Computed values

## PbCd$_2$Cs$_4$Ge (#38)
DFT-r2SCAN results
mean Bader charge on cesium atoms: 0.66 e
mean Bader charge on cadmium atoms: -0.25 e
mean Bader charge on lead atoms: -1.07 e
mean Bader charge on germanium atoms: -1.08 e

## AlEu$_2$H$_7$ (#15)
DFT-r2SCAN results
mean Bader charge on europium atoms: 1.47 e
mean Bader charge on aluminum atoms: 2.34 e
mean Bader charge on hydrogen atoms: -0.75 e

## AgAsSe (#62)
r2SCAN+rVV10 results
mean Bader charge on silver atoms: 0.29 e
mean Bader charge on arsenic atoms: 0.19 e
mean Bader charge on selenium atoms: -0.47 e

## CoAcCsO$_4$ (#11)
r2SCAN+U results
mean Bader charge on cesium atoms: 0.87 e
mean Bader charge on cobalt atoms: 1.64 e
mean Bader charge on actinium atoms: 2.29 e
mean Bader charge on oxygen atoms: -1.20 e

## Tl2AgAsSe4 (P1)
r2SCAN+rVV10 results
mean Bader charge on thallium atoms: 0.54 e
mean Bader charge on silver atoms: 0.27 e
mean Bader charge on arsenic atoms: 0.57 e
mean Bader charge on selenium atoms: -0.48 e

## BaMo$_2$P$_4$O$_{14}$ (#15)
r2SCAN+U results
mean Bader charge on barium atoms: 1.72 e
mean Bader charge on molybdenum atoms: 2.13 e
mean Bader charge on phosphorus atoms: 3.88 e
mean Bader charge on oxygen atoms: -1.54 e

## Zn$_5$Au$_{12}$Cu$_2$ (#12)
DFT-r2SCAN results
mean Bader charge on copper atoms: 0.35 e
mean Bader charge on gold atoms: -0.34 e
mean Bader charge on zinc atoms: 0.67 e

## cesium zinc antimonide Cs4ZnSb2 (No. 166)
r2SCAN+rVV10 results
mean Bader charge on cesium atoms: 0.70 e
mean Bader charge on zinc atoms: -0.11 e
mean Bader charge on antimony atoms: -1.35 e